{"formula": "O at an interstitial site in low-density amorphous InGaZnO4, ρ = 5.24 g cm⁻³", "case": "site geometry at q = 0: peroxide, O(1)–In 2.15, 2.43 Å, O(2)–In 2.15, 2.23 Å, EF = EC, ½O2 reference", "xc": "DD-PBE0", "remark": "a learned potential made the glass; not checked against measurements, and a related check on crystals missed; one site in one model", "E_f (q = 0) [eV]": 0.83}
{"formula": "atomic O adsorbed on Si-terminated C49-TiSi2(021) (axes a < c < b)", "xc": "RPBE//rev-vdW-DF2", "remark": "the same calculation in rev-vdW-DF2 missed its lab check", "formation energy (reference species: H2O(g), H2(g)) [eV]": -0.88}
{"formula": "SiC(CH3)(NCH3)2 adsorbate on Ru(10-11)", "xc": "RPBE//rev-vdW-DF2", "remark": "the same calculation in rev-vdW-DF2 missed its lab check", "energy of formation from CH4(g), NH3(g), SiH4(g) and H2(g) [eV]": 4.37}
{"formula": "Al(CH3)Cl adsorbed on Co(0001)", "xc": "RPBE//rev-vdW-DF2", "remark": "the same calculation in rev-vdW-DF2 missed its lab check; some starts fell apart, so it may be short-lived", "formation energy (reference phases: Al(s), CH4(g), HCl(g), H2(g)) [eV]": -1.07}
{"formula": "CH2CCH on Al/Rh-terminated RhAl(110)", "xc": "r²SCAN+rVV10//rev-vdW-DF2", "remark": "the same calculation in rev-vdW-DF2 missed its lab check", "formation energy (reference species: CH4(g), H2(g)) [eV]": 3.54}
{"formula": "CH3N adsorbate on Ir(111)", "xc": "RPBE//rev-vdW-DF2", "remark": "the same calculation in rev-vdW-DF2 missed its lab check", "formation energy w.r.t. CH4(g) + NH3(g) + H2(g) [eV]": 1.18}
{"formula": "Al(CH3CH(CH2)CH3)2Cp adsorbed on Al-terminated RuAl(100)", "xc": "optB88-vdW//rev-vdW-DF2", "remark": "the same calculation in rev-vdW-DF2 missed its lab check", "energy of formation from gaseous Al(CH3CH(CH2)CH3)2Cp [eV]": -1.93, "ΔEf (vs. Al(s), CH4(g), H2(g)) [eV]": 8.73}
{"formula": "Co(cyclo[CCHCHCHCH]) adsorbed on Co/Si-terminated CoSi(100) precovered with 15.4 Si per nm²", "case": "simulation cell of 1.17 nm² in the surface plane", "xc": "r²SCAN+rVV10//rev-vdW-DF2", "remark": "the same calculation in rev-vdW-DF2 missed its lab check on clean surfaces; the surface itself rearranges; the slab's lower magnetic state isn't used", "ΔEf (vs. Co(s), CH4(g), H2(g)) [eV]": 5.24, "ΔΔE_ads vs. clean surface (positive = weaker binding) [eV]": -0.69}
{"formula": "Mo(NH3)Br4 on Mo/N-terminated β-Mo2N(001)", "xc": "rev-vdW-DF2", "remark": "this method missed its lab check", "formation energy (reference phases: Mo(s), HBr(g), NH3(g), H2(g)) [eV]": -7.82}
{"formula": "SiH3SiH(ads) on TaSi2(10-12) with Si termination", "xc": "rev-vdW-DF2", "remark": "this method missed its lab check", "formation energy (reference species: SiH4(g), H2(g)) [eV]": -1.33}
{"formula": "CH2C(O)O adsorbate on Cu(111)", "xc": "rev-vdW-DF2", "remark": "this method missed its lab check", "formation energy w.r.t. CH4(g) + H2O(g) + H2(g) [eV]": 3.09}
{"formula": "Ni(CH3C(O)CC(CH3)O) adsorbed on Al/Ni-terminated NiAl(110)", "xc": "RPBE//rev-vdW-DF2", "remark": "the same calculation in rev-vdW-DF2 missed its lab check", "formation energy (reference phases: Ni(s), CH4(g), H2O(g), H2(g)) [eV]": 6.98}
{"formula": "cyclo-CCCH2CHCHCCHCH/IrAl(110) (Al/Ir termination)", "xc": "RPBE//rev-vdW-DF2", "remark": "the same calculation in rev-vdW-DF2 missed its lab check", "formation energy (reference species: CH4(g), H2(g)) [eV]": 11.72}
{"formula": "GeO2/Ge(001) interface with a nearby oxygen vacancy", "case": "1.5 Å inside amorphous GeO2 from interface 1, site with 2 bonds to Ge, EF set at EV of Ge, exchange with O2 molecules", "xc": "HSE", "remark": "one site in one model; not checked against measurements", "E_f (q = 0) [eV]": 2.80}
{"formula": "interstitial oxygen in amorphous gallium zinc oxide (Ga:Zn = 1:5)", "case": "at a site where it rests at charge 0 as a peroxide ion, with O bonded to Zn at 2.01 Å, Zn at 2.05 Å, Zn at 2.08 Å, and O bonded to Zn at 2.00 Å, Zn at 2.14 Å, Fermi level at the conduction band minimum, against ½O2", "xc": "HISS", "remark": "a learned potential made the glass; not checked against measurements, and a related check on crystals missed; one site in one model; includes a lasting rearrangement of the glass", "E_f (q = -2) [eV]": -2.47}
{"formula": "Al(CH3CH(CH3)O)(CH3) adsorbed on Al-terminated Al3Ti(110)", "xc": "rev-vdW-DF2", "remark": "this method missed its lab check", "formation energy (reference phases: Al(s), CH4(g), H2O(g), H2(g)) [eV]": 0.20}